Simulation summary

transition-state theory on HSE06-D3(BJ)//r2SCAN+rVV10 (no better than guessing on published processes) run on H-terminated Si0.5Ge0.5(100)-(2×1) with each dimer atom singly H-capped vs. non-crystalline SiO2 with 4.1 OH per nm², initial uptake of SiCl4 with no inhibitor, gas-phase precursor at a pressure of 10 Pa (remark: r2SCAN+rVV10 missed its lab check on sticking probabilities; first steps on ideal surfaces, not a film's selectivity; one patch of a glass that a learned potential made; the limits are for a further step that takes 1 s or no time; the reference surface relaxed to a lower form; the slab has a lower form; this approach missed its lab check on selectivity) finished: lower bound on the uptake rate ratio of hydrogen-terminated SiGe to SiO2 at 400 °C (in orders of magnitude) = -5.6, lower bound on the uptake rate ratio of hydrogen-terminated SiGe to SiO2 at 500 °C (in orders of magnitude) = -4.7, lower bound on the uptake rate ratio of hydrogen-terminated SiGe to SiO2 at 600 °C (in orders of magnitude) = -4.1, upper bound on the base-10 logarithm of the ratio of the uptake rate on hydrogen-passivated SiGe to that on SiO2 at 400 °C = -3.0, upper bound on the base-10 logarithm of the ratio of the uptake rate on hydrogen-passivated SiGe to that on SiO2 at 500 °C = -2.5, upper bound on the base-10 logarithm of the ratio of the uptake rate on hydrogen-passivated SiGe to that on SiO2 at 600 °C = -2.1